{"formula": "Mg_Sn point defect in suspended monolayer 1T-SnS₂", "xc": "dielectric-dependent range-separated hybrid r²SCAN", "charge state with the lowest formation energy at midgap EF [e]": 0.00, "highest accessible stable charge state q [e]": 1, "stable charge state, min. [e]": -2}
{"formula": "interstitial N inside the layer of free-standing monolayer MoSi₂N₄", "xc": "rev-vdW-DF2", "charge state with the lowest formation energy at midgap EF [e]": -1}
{"formula": "OH occupying one selenium site in suspended monolayer GaSe", "xc": "rev-vdW-DF2", "charge state with the lowest formation energy at midgap EF [e]": 1}
{"formula": "NO on Te's site in free-standing monolayer 2H-MoTe2", "xc": "r²SCAN+rVV10", "charge state with the lowest formation energy at midgap EF [e]": 0.00}
{"formula": "silicon adatom on free-standing monolayer hexagonal BN", "xc": "rev-vdW-DF2", "charge state with the lowest formation energy at midgap EF [e]": 0.00}
{"formula": "vanadium on Mo's site beside O on S's site in free-standing monolayer 2H-MoS2", "xc": "rev-vdW-DF2", "charge state with the lowest formation energy at midgap EF [e]": -1}
{"formula": "Hf on Zr's site in free-standing monolayer 1T-ZrSe2", "xc": "dielectric-dependent range-separated hybrid r²SCAN", "charge state with the lowest formation energy at midgap EF [e]": 0.00, "one and only stable charge state [e]": 0.00}
{"formula": "an adatom of Se on free-standing monolayer GeSe (puckered)", "xc": "HSE06", "charge state with the lowest formation energy at midgap EF [e]": 0.00, "highest accessible stable charge state q [e]": 0.00, "stable charge state, min. [e]": -2}
{"formula": "Se-vacancy defect in a free-standing WSe₂ monolayer (2H, tensile strain εxx = εyy = 4%)", "xc": "r²SCAN+rVV10", "charge state with the lowest formation energy at midgap EF [e]": 0.00}
{"formula": "B on Se's site in free-standing monolayer 2H-MoSe2", "xc": "r²SCAN+rVV10", "charge state with the lowest formation energy at midgap EF [e]": -1}
{"formula": "Cr_Pt point defect in suspended monolayer 1T-PtSe₂", "xc": "dielectric-dependent range-separated hybrid r²SCAN", "charge state with the lowest formation energy at midgap EF [e]": -1, "highest accessible stable charge state q [e]": 1, "stable charge state, min. [e]": -1}
{"formula": "Cl substituting for O in free-standing monolayer BiOCl", "xc": "dielectric-dependent range-separated hybrid r²SCAN", "charge state with the lowest formation energy at midgap EF [e]": 1, "highest accessible stable charge state q [e]": 1, "stable charge state, min. [e]": -1}
{"formula": "Pd_S point defect in suspended monolayer 2H-WS₂", "xc": "r²SCAN+rVV10", "charge state with the lowest formation energy at midgap EF [e]": 0.00}
{"formula": "free-standing 1T-ZrS₂ monolayer with one Zr atom replaced by vanadium", "xc": "HSE06", "charge state with the lowest formation energy at midgap EF [e]": -1, "highest accessible stable charge state q [e]": 2, "stable charge state, min. [e]": -1}
{"formula": "Ni adsorbed on free-standing monolayer 1T-HfS₂", "xc": "rev-vdW-DF2", "charge state with the lowest formation energy at midgap EF [e]": 0.00}
{"formula": "adatom of H on the Se face on free-standing monolayer MoSSe (Janus 2H)", "xc": "dielectric-dependent range-separated hybrid r²SCAN", "charge state with the lowest formation energy at midgap EF [e]": 0.00, "highest accessible stable charge state q [e]": 1, "stable charge state, min. [e]": -1}